Calculated properties

r²SCAN+rVV10 run on MeOH adsorbed on GaN(0001), with three Cl for every four top Ga atoms, coverage 0.95 per nm², intact (remark: the slab has an unscreened polarization field; at best metastable, as a reacted form is lower in r2SCAN+rVV10) finished: shortest O-Ga bond length between adsorbate and surface = 1.96 Å, O-H(ads)···Cl hydrogen bond length (shortest, H···Cl) = 1.85 Å, maximum change in C–O bond length upon adsorption = 0.041 Å, maximum change in O–H bond length upon adsorption = 0.040 Å, maximum change in C–H bond length upon adsorption = -0.008 Å